According to DFT (LDA), NaCuTe in P4/nmm has a formation energy of -0.43 eV per atom.

According to PET-MAD-S 1.6 (machine-learned potential), In$_{3}$ScO$_{6}$ in R3 (biaxially strained by -3% in the (0001) plane) has an energy relative to the unstrained cell of 24.89 meV/atom and a mean in-plane stress, positive in tension of -10.66 GPa.

According to RPBE+D3, KLaSn$_{2}$O$_{6}$ in P4/mmm has a volume of 13.9 Å³ per atom.

At the DFT (LDA) level, Sr2SnTiO6 in P4/mmm (started as P4mm) (remark: doubtful: it includes the strain energy of another functional's geometry) shows an energy relative to the P4/mmm structure of -0.03 meV/atom.

According to r²SCAN+rVV10, MoCrS$_{4}$ in P-6m2 has a shear modulus (Hill average) of 38.53 GPa, a Young's modulus (Hill average) of 94.03 GPa, an elastic constant C11 of 225.0 GPa, an elastic constant C12 of 58.80 GPa and an elastic constant C13 of 10.56 GPa.

At the GW (G₀W₀@PBE) level, Sc3InN4 in Cmmm shows a theoretical smallest direct gap of 1.720 eV.

According to HSE06@PBE, Ga$_{2}$AlBN$_{4}$ in Pm has a theoretical band gap of 3.82 eV.

According to LDA (VWN), InAlSb2 in Cm has a density of states within about 0.2 eV of the Fermi level of 0.444 states/eV per atom.

According to HSEsol, cubic SrZrO$_{3}$ has a theoretical band gap of 4.84 eV.

At the SevenNet-l3i5 (machine-learned potential) level, TiSiO4 in F-43m shows a shear modulus (Hill average) of 24.25 GPa, a Young's modulus (Hill average) of 67.55 GPa, an elastic constant C11 of 126.2 GPa, an elastic constant C12 of 94.51 GPa, an elastic constant C44 of 32.29 GPa and a Poisson's ratio (Hill average) of 0.393.

According to DFT-PBE, Pt$_{5}$InSi in P4/mmm has a density of 16.29 g/cm³, a mean distance to the nearest neighbour of 2.570 Å, a lattice constant a of 3.993 Å, a lattice constant c of 7.148 Å and a mean distance from the Si site to its 8 nearest neighbours of 2.469 Å.

According to DFT-PBE, Fe$_{2}$Co$_{3}$Cu$_{3}$ in P-4m2 has a net magnetic moment of 1.29 μB per atom.

According to SevenNet-0 (machine-learned potential), ScYN$_{2}$ in P3m1 has a shear modulus (Hill average) of 48.55 GPa, a Young's modulus (Hill average) of 128.9 GPa, an elastic constant C11 of 183.9 GPa, an elastic constant C12 of 134.6 GPa, an elastic constant C13 of 79.26 GPa and an elastic constant C33 of 179.2 GPa.

According to DFT-PBEsol, Mn$_{3}$Co$_{3}$In$_{2}$N$_{2}$ in Pmmm has a volume of 11.1 Å³ per atom.

At the DFT-PBE level, Sr2RuNbO6 in P4/mmm (+2% uniaxial strain along [001], other dimensions held) shows a density of states within about 0.2 eV of the Fermi level of 0.293 states/eV per atom, a spin polarisation near the Fermi level of -16.37 % and a largest spin moment on one atom of 0.519 μB.

According to GFN1-xTB (tight binding), GeSi5N8 in I-4 (+2% biaxial strain in the (110) plane, other dimensions held) has an energy relative to the unstrained cell of 11.99 meV/atom and a mean in-plane stress, positive in tension of 8.671 GPa.